DFT results

At the r²SCAN level, K3DyOs2O9 [P-3m1] shows a volume of 13 A^3/atom.
At the r²SCAN level, AuCsF$_3$ [C2/m] shows a mean Cs Bader volume of 36.4 Å3, a mean Au Bader volume of 21.2 Å3 and a mean F Bader volume of 15.6 Å3.
At the r²SCAN level, Rh$_2$Mg$_2$SrB [P4/mmm] shows a C$_{abs}$/V of a small sphere in water (400–700 nm) of 18 μm²/μm³ and a C$_{abs}$/V of a small sphere in water (700–1350 nm) of 10 μm²/μm³.
At the r²SCAN level, Zr2CoZn3 [R-3m] shows a mean Zr Bader volume of 16.1 Å3, a mean Co Bader volume of 16.3 Å3 and a mean Zn Bader volume of 15.8 Å3.
At the r²SCAN level, Zn$_{11}$YSi [C2/m] shows a hyperbolic window width of 0.00 eV and an average interband ε₂ between 800 and 2500 nm of 53.
At the r2SCAN+rVV10 level, BiSnY$_4$Se$_2$ [P2/m] shows an unscreened Drude plasma frequency ħω_p of 3.53 eV, a lowest plasmon frequency of 15.29 eV, a solar absorptance of an opaque sample of 61 %, a visible light transmittance of a 10 nm film of 39 %, a hyperbolic window width of 0.00 eV and an average interband ε₂ between 800 and 2500 nm of 6.7.
At the r2SCAN+U level, Ni$_4$ZnO$_5$ [C2/m] shows an electron effective mass for density of states calculations of 0.30 m_e, an effective density of states for electrons at T = 300 K of 4.2e+18 per cm³, an energy separation to the next conduction band of the same spin of 0.54 eV, a m$_h$* of 1.8 m_e, a density-of-states mass m$_d$* for holes of 4.9 m_e and an effective density of states in the valence band at 300 K of 2.7e+20 per cm³.
At the r2SCAN+rVV10 level, C$_{18}$H$_{10}$F$_2$N$_2$O$_4$ [P2$_1$/c] shows an electron occupation of the 2p subshell per carbon atom of 2.5, a VBM-referenced center of mass of the occupied C 2p partial DOS of -5.30 eV, an electron occupation of the 1s subshell per hydrogen atom of 0.6, a VBM-referenced center of mass of the occupied H 1s partial DOS of -6.01 eV, an electron occupation of the 2p subshell per oxygen atom of 4.6 and a VBM-referenced center of mass of the occupied O 2p partial DOS of -4.48 eV.